Relaxed structures from a DFT study of Ti on Ga's site next to interstitial H in Ga2O3 (C2/m)

They can include metastable forms and reference structures, such as a clean host or a free molecule. Learned potentials proposed many of the starting structures, and made any amorphous part.

A periodic cell (Ga67HO102Ti, charge +1, net moment 1 μB), relaxed in HSE06:
171
Lattice="-3.3507 -4.5598 -11.2842 -1.3888 -12.1593 5.641 -10.8679 6.0797 -5.6454" pbc="T T T"
Ga -13.506 1.517 -15.264
O -13.061 -4.565 -13.493
O -13.059 -1.521 -13.494
O -13.048 1.527 -13.49
Ga -10.169 -0.009 -12.954
Ga -10.179 -3.048 -12.945
O -9.193 -4.573 -12.652
O -9.187 -1.532 -12.653
Ga -13.418 -6.08 -12.333
Ga -13.395 -3.041 -12.341
Ga -13.373 0.002 -12.333
O -11.525 -3.042 -11.651
O -11.521 -6.089 -11.647
O -5.388 -4.573 -11.625
O -11.506 -0.001 -11.649
O -7.442 -6.086 -10.958
O -13.589 -7.609 -10.923
O -13.584 -4.567 -10.927
O -7.446 -3.067 -10.905
O -13.565 -1.521 -10.928
Ga -11.679 -10.651 -10.252
Ga -5.523 -6.097 -10.264
Ga -11.717 -7.614 -10.25
Ga -11.721 -4.548 -10.247
Ga -5.572 -3.062 -10.224
Ga -11.684 -1.516 -10.237
Ga -11.672 1.522 -10.237
O -9.794 -7.632 -9.896
O -3.632 -6.08 -9.902
O -9.811 -4.533 -9.933
O -9.773 -1.518 -9.909
O -9.765 1.521 -9.917
Ga -8.89 -6.078 -9.832
Ga -8.773 -9.151 -9.643
Ga -8.791 -3.033 -9.61
Ga -8.783 0.001 -9.625
O -12.021 -12.165 -9.086
O -12.03 -9.132 -9.091
O -5.901 -7.587 -9.071
O -12.028 -6.081 -9.097
O -12.036 -3.035 -9.081
O -5.907 -1.542 -9.072
O -12.022 0.005 -9.082
O -12.003 3.047 -9.085
O -5.946 -4.624 -9.024
H -7.32 -5.692 -8.237
O -8.231 -5.964 -8.021
O -8.322 -12.192 -7.854
O -8.325 -9.19 -7.872
O -8.32 0.013 -7.852
O -8.347 -3.027 -7.831
Ga -5.449 -13.682 -7.301
Ga -5.442 -10.645 -7.307
Ga -11.573 -9.131 -7.324
Ga -5.374 -7.603 -7.309
Ga -11.608 -6.069 -7.321
Ga -5.367 -4.539 -7.266
Ga -11.572 -3.034 -7.31
Ga -5.442 -1.511 -7.301
Ga -11.57 0.003 -7.307
Ga -11.556 3.04 -7.309
O -10.574 -7.582 -7.074
O -10.573 -4.569 -7.05
O -4.458 -12.164 -7.015
O -10.577 -10.643 -7.023
O -4.437 -9.134 -7.015
O -4.413 -6.075 -7.004
O -4.423 -3.013 -7.01
O -10.581 -1.517 -7.015
O -10.576 1.52 -7.016
O -10.574 4.562 -7.017
Ga -8.667 -13.7 -6.688
Ga -8.662 -10.688 -6.695
Ti -8.666 -7.651 -6.667
Ga -2.509 -3.029 -6.687
Ga -8.67 -1.484 -6.69
Ga -8.666 1.529 -6.689
Ga -8.713 -4.457 -6.591
O -6.785 -13.697 -5.997
O -6.775 -10.643 -6.001
O -12.887 -9.108 -6.01
O -6.757 -7.556 -6.044
O -12.906 -6.075 -6.005
O -6.776 -4.556 -6.03
O -6.781 -1.521 -6.004
O -6.778 1.519 -6.003
O -8.829 -12.177 -5.282
O -8.821 -9.165 -5.272
O -8.829 -6.002 -5.31
O -2.685 -4.549 -5.282
O -8.837 -3.011 -5.256
O -2.686 -1.515 -5.282
O -8.832 0.007 -5.283
O -8.826 3.04 -5.285
Ga -6.947 -12.179 -4.593
Ga -6.935 -9.15 -4.577
Ga -13.057 -7.593 -4.596
Ga -6.92 -6.059 -4.599
Ga -6.927 -3.022 -4.59
Ga -6.941 0.009 -4.598
Ga -6.94 3.036 -4.598
O -5.041 -12.17 -4.267
O -5.032 -9.12 -4.278
O -11.129 -7.592 -4.309
O -5.018 -6.076 -4.279
O -11.157 -4.548 -4.288
O -5.02 -3.042 -4.277
O -11.167 -1.507 -4.271
O -5.03 -0.005 -4.27
O -11.163 1.528 -4.267
O -5.054 -15.221 -4.246
Ga -4.062 -13.693 -3.976
Ga -4.055 -10.648 -3.979
Ga -10.169 -9.123 -3.975
Ga -4.036 -7.602 -3.985
Ga -10.166 -6.061 -3.988
Ga -4.025 -4.56 -3.986
Ga -10.191 -3.023 -3.962
Ga -4.032 -1.52 -3.993
Ga -10.173 0.007 -3.982
Ga -10.158 3.038 -3.985
O -7.286 -7.595 -3.469
O -7.282 -10.657 -3.43
O -7.271 -4.548 -3.446
O -7.288 -1.514 -3.446
O -7.284 1.518 -3.435
O -3.571 -13.673 -2.21
O -3.586 -10.642 -2.208
O -9.71 -9.114 -2.207
O -3.585 -7.602 -2.21
O -9.712 -6.075 -2.217
O -3.576 -4.563 -2.212
O -9.716 -3.038 -2.2
O -3.57 -1.525 -2.22
O -3.58 1.505 -2.204
Ga -6.825 -10.638 -1.655
Ga -6.83 -7.595 -1.681
Ga -6.827 -4.555 -1.665
Ga -6.846 -1.521 -1.678
O -5.838 -12.158 -1.371
O -5.841 -9.113 -1.389
O -5.839 -6.077 -1.391
O -11.972 -4.559 -1.369
O -5.842 -3.032 -1.365
Ga -3.928 -9.119 -1.052
Ga -10.051 -7.596 -1.053
Ga -3.926 -6.085 -1.055
Ga -10.061 -4.562 -1.051
Ga -3.918 -3.047 -1.075
Ga -3.924 -0.011 -1.067
Ga -3.93 -12.158 -1.046
O -2.038 -9.122 -0.365
O -8.166 -7.599 -0.377
O -2.042 -6.076 -0.363
O -8.172 -4.56 -0.371
O -2.033 -3.037 -0.363
O -4.088 -4.553 0.349
O -4.09 -10.64 0.361
O -4.091 -7.601 0.356
O -10.218 -6.081 0.353
Ga -2.207 -10.632 1.049
Ga -2.209 -7.596 1.045
Ga -2.204 -4.562 1.045
O -6.419 -9.131 1.365
O -6.421 -6.098 1.353
Ga -5.43 -10.646 1.66
Ga -5.431 -7.615 1.655
O -2.529 -12.157 2.208
O -2.544 -9.117 2.205
O -2.55 -6.075 2.203
Ga -2.085 -12.159 3.986

A periodic cell (Ga67HO102Ti, charge +2), relaxed in HSE06:
171
Lattice="-3.3507 -4.5598 -11.2842 -1.3888 -12.1593 5.641 -10.8679 6.0797 -5.6454" pbc="T T T"
Ga -13.65 1.517 -15.454
Ga -13.517 -1.527 -15.255
H -12.083 1.527 -13.726
O -13.04 1.521 -13.617
O -13.048 -4.563 -13.499
O -13.06 -1.507 -13.479
Ga -10.192 -3.05 -12.949
Ga -10.119 -0.016 -12.875
O -9.202 -4.562 -12.662
O -9.179 -1.54 -12.668
Ga -13.404 -6.075 -12.346
Ga -13.397 -3.059 -12.341
Ga -13.448 -0.077 -12.24
O -11.524 -6.091 -11.652
O -11.537 0.037 -11.68
O -5.401 -4.562 -11.641
O -11.525 -3.029 -11.643
O -13.553 -7.642 -10.902
O -7.467 -6.087 -10.921
O -13.565 -4.567 -10.927
O -7.459 -3.042 -10.926
O -13.57 -1.523 -10.899
Ga -11.682 -7.562 -10.269
Ti -11.639 -10.641 -10.207
Ga -5.602 -6.094 -10.241
Ga -11.694 -4.555 -10.229
Ga -5.597 -3.032 -10.237
Ga -11.681 -1.533 -10.209
Ga -11.671 1.525 -10.235
O -9.796 -7.619 -9.896
O -3.68 -6.112 -9.921
O -9.79 -4.561 -9.916
O -9.775 -1.51 -9.932
O -9.762 1.522 -9.926
Ga -8.74 -9.097 -9.617
Ga -8.806 -6.08 -9.621
Ga -8.801 -3.04 -9.626
Ga -8.771 0 -9.623
O -5.909 -7.612 -9.08
O -12.035 -6.093 -9.078
O -5.896 -4.563 -9.085
O -12.031 -3.042 -9.069
O -5.908 -1.516 -9.079
O -12.025 0.01 -9.092
O -12.023 3.044 -9.092
O -12.011 -12.071 -9.045
O -12.013 -9.208 -9.043
O -8.326 -6.077 -7.854
O -8.331 -3.042 -7.857
O -8.322 -0.002 -7.852
O -8.331 -12.154 -7.847
O -8.331 -9.119 -7.845
Ga -5.437 -13.678 -7.298
Ga -5.422 -10.639 -7.306
Ga -5.431 -7.601 -7.312
Ga -11.578 -6.066 -7.301
Ga -5.461 -4.561 -7.31
Ga -11.566 -3.033 -7.293
Ga -5.441 -1.521 -7.309
Ga -11.563 0.009 -7.31
Ga -11.577 3.045 -7.307
Ga -11.506 -9.098 -7.233
O -4.439 -12.164 -7.006
O -10.55 -10.637 -7.008
O -4.435 -9.115 -7.015
O -10.565 -7.575 -7.019
O -4.431 -6.067 -7.049
O -10.584 -4.557 -7.013
O -4.436 -3.053 -7.047
O -10.578 -1.512 -7.026
O -10.576 1.532 -7.022
O -10.59 4.57 -7.01
Ga -8.652 -13.684 -6.691
Ga -8.633 -10.638 -6.674
Ga -8.645 -7.587 -6.686
Ga -8.673 -4.558 -6.695
Ga -8.666 -1.525 -6.699
Ga -8.669 1.506 -6.701
Ga -2.586 -2.956 -6.592
O -6.783 -13.677 -6.005
O -6.764 -10.638 -6.006
O -12.926 -9.145 -6.037
O -6.765 -7.594 -6.01
O -12.914 -6.086 -6
O -6.78 -4.56 -6.008
O -6.777 -1.524 -6.011
O -6.779 1.528 -6.013
O -8.828 -12.159 -5.287
O -8.821 -9.113 -5.283
O -8.826 -6.081 -5.282
O -2.717 -4.555 -5.33
O -8.831 -3.041 -5.287
O -2.709 -1.51 -5.254
O -8.825 0.008 -5.29
O -8.813 3.08 -5.263
Ga -6.937 -12.161 -4.594
Ga -6.934 -9.12 -4.596
Ga -13.067 -7.578 -4.576
Ga -6.942 -6.079 -4.601
Ga -6.947 -3.04 -4.604
Ga -6.95 -0.009 -4.599
Ga -6.937 2.998 -4.631
O -5.067 -15.171 -4.274
O -5.024 -12.162 -4.265
O -5.029 -9.123 -4.268
O -11.157 -7.606 -4.276
O -5.024 -6.079 -4.288
O -11.161 -4.562 -4.259
O -5.029 -3.035 -4.289
O -11.152 -1.521 -4.271
O -5.044 0.012 -4.272
O -11.148 1.52 -4.273
Ga -4.041 -13.675 -3.965
Ga -4.04 -10.64 -3.981
Ga -10.158 -9.122 -3.981
Ga -4.058 -7.603 -3.961
Ga -10.169 -6.081 -3.989
Ga -4.051 -4.555 -3.989
Ga -10.167 -3.042 -3.988
Ga -4.068 -1.507 -3.962
Ga -10.164 -0.003 -3.99
O -7.283 -10.64 -3.442
O -7.278 -7.598 -3.439
O -7.282 -4.561 -3.441
O -7.287 -1.523 -3.443
O -7.296 1.531 -3.442
O -3.585 -13.688 -2.189
O -3.579 -10.634 -2.206
O -9.708 -9.122 -2.203
O -3.586 -7.599 -2.197
O -9.715 -6.084 -2.204
O -3.59 -4.557 -2.218
O -9.707 -3.042 -2.206
O -3.593 -1.516 -2.199
O -3.588 1.52 -2.208
Ga -6.82 -10.645 -1.671
Ga -6.809 -7.603 -1.673
Ga -6.813 -4.564 -1.677
Ga -6.83 -1.524 -1.671
O -5.835 -12.166 -1.372
O -5.841 -9.123 -1.359
O -5.836 -6.082 -1.357
O -11.974 -4.568 -1.355
O -5.847 -3.042 -1.364
Ga -10.068 -7.612 -1.077
Ga -3.916 -6.076 -1.053
Ga -10.065 -4.551 -1.081
Ga -3.932 -3.041 -1.055
Ga -3.926 -12.135 -1.048
Ga -3.923 -9.118 -1.044
Ga -3.942 0.003 -1.047
O -2.04 -9.117 -0.352
O -2.035 -6.074 -0.365
O -2.052 -3.044 -0.368
O -8.154 -7.571 -0.347
O -8.157 -4.593 -0.348
O -4.098 -10.63 0.364
O -4.086 -7.593 0.363
O -10.21 -6.083 0.367
O -4.091 -4.565 0.355
Ga -2.191 -4.564 1.041
Ga -2.205 -10.625 1.053
Ga -2.192 -7.597 1.051
O -6.439 -9.1 1.387
O -6.421 -6.077 1.375
Ga -5.441 -10.633 1.661
Ga -5.39 -7.617 1.666
O -2.555 -12.148 2.204
O -2.547 -9.112 2.214
O -2.539 -6.078 2.206
Ga -2.115 -12.154 3.973

A periodic cell (Ga67HO102Ti, charge +2), relaxed in HSE06:
171
Lattice="-3.3507 -4.5598 -11.2842 -1.3888 -12.1593 5.641 -10.8679 6.0797 -5.6454" pbc="T T T"
Ga -13.512 1.522 -15.267
O -13.059 -4.559 -13.491
O -13.058 -1.515 -13.493
O -13.048 1.532 -13.494
Ga -10.158 -0.003 -12.951
Ga -10.168 -3.043 -12.943
O -9.172 -1.523 -12.656
O -9.188 -4.571 -12.648
Ga -13.417 -6.072 -12.334
Ga -13.381 -3.036 -12.34
Ga -13.368 0.009 -12.336
O -11.493 0.011 -11.651
O -11.518 -6.083 -11.642
O -5.389 -4.571 -11.639
O -11.511 -3.037 -11.647
O -7.441 -6.088 -10.962
O -13.59 -7.602 -10.923
O -13.571 -4.565 -10.926
O -7.44 -3.058 -10.918
O -13.55 -1.515 -10.93
Ga -11.677 -10.645 -10.253
Ga -11.724 -7.606 -10.258
Ga -5.524 -6.086 -10.27
Ga -11.709 -4.547 -10.245
Ga -5.57 -3.064 -10.227
Ga -11.671 -1.516 -10.236
Ga -11.676 1.521 -10.237
O -9.804 -7.624 -9.908
O -3.634 -6.078 -9.905
O -9.797 -4.534 -9.912
O -9.76 -1.516 -9.91
O -9.757 1.525 -9.932
Ga -8.883 -6.078 -9.837
Ga -8.787 -9.129 -9.679
Ga -8.775 -3.031 -9.614
Ga -8.781 0.004 -9.617
O -12.006 -12.153 -9.082
O -12.014 -9.122 -9.086
O -5.92 -7.573 -9.064
O -12.014 -6.084 -9.087
O -12.025 -3.035 -9.079
O -5.915 -1.541 -9.071
O -12.009 0.004 -9.082
O -11.994 3.046 -9.085
O -5.938 -4.611 -9.047
H -7.329 -6.018 -8.135
O -8.281 -6.101 -7.986
O -8.305 -12.194 -7.869
O -8.368 -9.085 -7.846
O -8.334 -3.037 -7.833
O -8.312 0.017 -7.849
Ga -5.446 -13.676 -7.305
Ga -5.44 -10.635 -7.311
Ga -11.581 -9.133 -7.322
Ga -5.352 -7.602 -7.317
Ga -11.605 -6.058 -7.316
Ga -5.385 -4.542 -7.289
Ga -11.561 -3.033 -7.309
Ga -5.446 -1.515 -7.298
Ga -11.562 0.004 -7.303
Ga -11.557 3.043 -7.304
O -4.465 -12.152 -7.008
O -10.545 -10.628 -7.023
O -4.432 -9.132 -7.005
O -10.534 -7.578 -7.046
O -4.417 -6.069 -7.001
O -10.556 -4.573 -7.047
O -4.436 -3.021 -7.009
O -10.571 -1.517 -7.012
O -10.57 1.524 -7.017
O -10.571 4.565 -7.023
Ga -8.657 -13.72 -6.698
Ga -8.659 -10.747 -6.704
Ga -2.52 -3.028 -6.694
Ga -8.665 -1.486 -6.692
Ga -8.664 1.529 -6.675
Ti -8.698 -7.741 -6.606
Ga -8.703 -4.462 -6.601
O -6.797 -7.56 -6.09
O -6.787 -13.68 -6.001
O -6.816 -10.584 -6.022
O -12.884 -9.103 -6.015
O -12.903 -6.081 -6.01
O -6.798 -4.596 -6.045
O -6.786 -1.529 -6.001
O -6.778 1.522 -6
O -8.825 -12.154 -5.283
O -8.856 -9.05 -5.26
O -8.846 -6.094 -5.342
O -2.682 -4.547 -5.284
O -8.836 -3.031 -5.256
O -2.694 -1.519 -5.287
O -8.831 0.009 -5.28
O -8.821 3.048 -5.279
Ga -6.951 -12.19 -4.578
Ga -13.079 -7.587 -4.594
Ga -6.909 -6.059 -4.605
Ga -6.938 -3.017 -4.582
Ga -6.944 0.013 -4.592
Ga -6.936 3.04 -4.593
Ga -6.891 -9.153 -4.55
O -5.054 -15.213 -4.257
O -5.049 -12.158 -4.277
O -5.01 -9.118 -4.29
O -11.152 -7.581 -4.309
O -5.015 -6.083 -4.29
O -11.151 -4.546 -4.297
O -5.033 -3.05 -4.282
O -11.169 -1.5 -4.267
O -5.033 -0.007 -4.276
O -11.167 1.535 -4.26
Ga -4.069 -13.686 -3.982
Ga -4.037 -10.651 -3.981
Ga -4.015 -7.598 -3.987
Ga -10.178 -6.06 -3.982
Ga -4.027 -4.561 -3.993
Ga -10.193 -3.017 -3.961
Ga -4.045 -1.526 -4
Ga -10.173 0.014 -3.98
Ga -10.157 3.044 -3.983
Ga -10.228 -9.107 -3.928
O -7.261 -7.598 -3.481
O -7.287 -4.56 -3.458
O -7.293 -10.648 -3.44
O -7.294 -1.511 -3.442
O -7.279 1.525 -3.432
O -3.58 -13.672 -2.215
O -3.578 -10.645 -2.212
O -9.698 -9.108 -2.195
O -3.578 -7.602 -2.214
O -9.705 -6.075 -2.219
O -3.578 -4.565 -2.218
O -9.718 -3.032 -2.199
O -3.571 -1.53 -2.23
O -3.575 1.501 -2.217
Ga -6.83 -10.637 -1.654
Ga -6.825 -7.594 -1.68
Ga -6.834 -4.556 -1.673
Ga -6.844 -1.518 -1.676
O -5.843 -12.158 -1.382
O -5.838 -9.115 -1.404
O -5.839 -6.073 -1.387
O -11.971 -4.554 -1.376
O -5.845 -3.036 -1.373
Ga -3.933 -12.158 -1.052
Ga -3.921 -9.122 -1.059
Ga -3.921 -6.086 -1.064
Ga -10.063 -4.558 -1.053
Ga -3.919 -3.046 -1.085
Ga -3.919 -0.015 -1.078
Ga -10.051 -7.587 -1.038
O -2.032 -9.123 -0.368
O -8.158 -7.59 -0.373
O -2.039 -6.071 -0.362
O -8.172 -4.56 -0.37
O -2.035 -3.036 -0.361
O -4.086 -7.598 0.345
O -4.088 -10.641 0.351
O -10.217 -6.075 0.355
O -4.086 -4.547 0.351
Ga -2.207 -10.626 1.046
Ga -2.207 -7.588 1.044
Ga -2.202 -4.554 1.04
O -6.414 -9.13 1.358
O -6.409 -6.088 1.385
Ga -5.429 -10.651 1.648
Ga -5.423 -7.618 1.637
O -2.534 -12.149 2.202
O -2.542 -9.11 2.201
O -2.573 -6.059 2.207
Ga -2.083 -12.156 3.979

A periodic cell (Ga67HO102Ti, charge +1, net moment 1 μB), relaxed in HSE06:
171
Lattice="-3.3507 -4.5598 -11.2842 -1.3888 -12.1593 5.641 -10.8679 6.0797 -5.6454" pbc="T T T"
Ga -13.637 1.518 -15.465
H -12.069 1.52 -13.758
O -13.025 1.52 -13.624
O -13.061 -4.568 -13.496
O -13.083 -1.52 -13.476
Ga -10.181 -3.049 -12.945
Ga -10.129 -0.026 -12.914
O -9.192 -4.564 -12.656
O -9.171 -1.544 -12.638
Ga -13.41 -6.082 -12.333
Ga -13.405 -3.065 -12.337
Ga -13.438 -0.08 -12.247
O -11.535 0.026 -11.676
O -11.524 -6.071 -11.645
O -5.389 -4.561 -11.641
O -11.524 -3.028 -11.646
O -13.58 -7.603 -10.92
O -7.455 -6.08 -10.921
O -13.572 -4.557 -10.926
O -7.449 -3.043 -10.919
O -13.573 -1.525 -10.9
Ti -11.634 -10.64 -10.258
Ga -11.691 -7.587 -10.236
Ga -5.592 -6.092 -10.243
Ga -11.688 -4.559 -10.237
Ga -5.588 -3.029 -10.236
Ga -11.678 -1.531 -10.22
Ga -11.667 1.522 -10.248
O -9.774 -7.607 -9.897
O -3.677 -6.111 -9.916
O -9.78 -4.556 -9.913
O -9.774 -1.511 -9.918
O -9.764 1.518 -9.928
Ga -8.741 -9.1 -9.612
Ga -8.796 -6.076 -9.62
Ga -8.793 -3.037 -9.623
Ga -8.773 0.001 -9.618
O -5.906 -7.609 -9.082
O -12.03 -6.073 -9.076
O -5.892 -4.561 -9.084
O -12.028 -3.041 -9.076
O -5.905 -1.515 -9.073
O -12.029 0.008 -9.096
O -12.023 3.038 -9.096
O -12.054 -12.184 -9.029
O -12.055 -9.094 -9.03
O -8.316 -6.069 -7.852
O -8.325 -3.037 -7.852
O -8.318 -12.159 -7.836
O -8.317 -9.112 -7.837
O -8.325 0 -7.846
Ga -5.437 -13.678 -7.3
Ga -5.438 -10.638 -7.307
Ga -11.516 -9.087 -7.276
Ga -5.431 -7.599 -7.313
Ga -11.568 -6.067 -7.304
Ga -5.454 -4.559 -7.309
Ga -11.566 -3.035 -7.301
Ga -5.434 -1.52 -7.305
Ga -11.571 0.004 -7.314
Ga -11.57 3.042 -7.312
O -4.452 -12.157 -7.011
O -10.564 -10.636 -7.015
O -4.447 -9.118 -7.014
O -10.557 -7.57 -6.996
O -4.428 -6.066 -7.049
O -10.578 -4.553 -7.013
O -4.428 -3.053 -7.047
O -10.58 -1.513 -7.027
O -10.582 1.523 -7.024
O -10.584 4.566 -7.02
Ga -8.651 -13.684 -6.686
Ga -8.65 -10.636 -6.679
Ga -8.643 -7.584 -6.686
Ga -8.667 -4.554 -6.693
Ga -8.667 -1.52 -6.693
Ga -8.671 1.512 -6.686
Ga -2.571 -2.957 -6.6
O -6.779 -13.678 -6
O -6.772 -10.636 -6
O -12.921 -9.139 -6.033
O -6.763 -7.588 -6.009
O -12.91 -6.086 -6.005
O -6.774 -4.555 -6.008
O -6.772 -1.527 -6.008
O -6.782 1.51 -5.999
O -8.826 -12.157 -5.278
O -8.822 -9.113 -5.28
O -8.82 -6.074 -5.281
O -2.715 -4.557 -5.337
O -8.83 -3.039 -5.287
O -2.705 -1.511 -5.255
O -8.831 -0.005 -5.283
O -8.841 3.042 -5.278
Ga -6.941 -12.155 -4.589
Ga -6.939 -9.121 -4.593
Ga -13.062 -7.585 -4.585
Ga -6.938 -6.077 -4.597
Ga -6.942 -3.035 -4.601
Ga -6.945 -0.002 -4.597
Ga -6.949 3.025 -4.591
O -5.063 -15.171 -4.27
O -5.031 -12.157 -4.26
O -5.031 -9.12 -4.269
O -11.157 -7.604 -4.272
O -5.02 -6.077 -4.291
O -11.16 -4.565 -4.269
O -5.02 -3.034 -4.292
O -11.161 -1.521 -4.28
O -5.034 0.008 -4.266
O -11.157 1.515 -4.269
Ga -4.039 -13.669 -3.969
Ga -4.043 -10.637 -3.98
Ga -10.164 -9.124 -3.988
Ga -4.058 -7.603 -3.961
Ga -10.164 -6.081 -3.99
Ga -4.045 -4.556 -3.991
Ga -10.174 -3.04 -3.995
Ga -4.059 -1.508 -3.96
Ga -10.17 -0.007 -3.986
Ga -10.168 3.028 -3.973
O -7.284 -10.637 -3.432
O -7.272 -7.597 -3.442
O -7.272 -4.556 -3.445
O -7.278 -1.522 -3.439
O -7.292 1.514 -3.433
O -3.602 -13.677 -2.188
O -3.577 -10.631 -2.207
O -9.721 -9.133 -2.213
O -3.589 -7.595 -2.197
O -9.699 -6.083 -2.213
O -3.589 -4.561 -2.219
O -9.722 -3.031 -2.219
O -3.578 -1.517 -2.199
O -3.576 1.516 -2.202
Ga -6.83 -10.643 -1.656
Ga -6.824 -7.612 -1.667
Ga -6.824 -4.55 -1.671
Ga -6.833 -1.521 -1.66
O -5.836 -12.161 -1.367
O -5.833 -9.127 -1.369
O -5.853 -6.08 -1.361
O -11.97 -4.565 -1.368
O -5.833 -3.035 -1.377
Ga -10.052 -7.618 -1.078
Ga -10.051 -4.546 -1.081
Ga -3.927 -3.042 -1.055
Ga -3.927 -12.132 -1.048
Ga -3.925 -9.116 -1.043
Ga -3.931 -6.075 -1.047
Ga -3.933 0.001 -1.045
O -2.038 -9.121 -0.358
O -8.169 -7.664 -0.375
O -2.04 -6.076 -0.368
O -8.17 -4.497 -0.378
O -2.045 -3.043 -0.37
O -10.234 -6.082 0.328
O -4.092 -10.636 0.364
O -4.083 -7.6 0.36
O -4.086 -4.557 0.351
Ga -2.202 -10.63 1.048
Ga -2.198 -7.598 1.046
Ga -2.195 -4.565 1.038
O -6.42 -9.109 1.391
O -6.374 -6.076 1.39
Ga -5.432 -10.634 1.666
Ga -5.392 -7.613 1.674
O -2.551 -12.152 2.2
O -2.545 -9.116 2.209
O -2.548 -6.078 2.203
Ga -2.103 -12.156 3.968
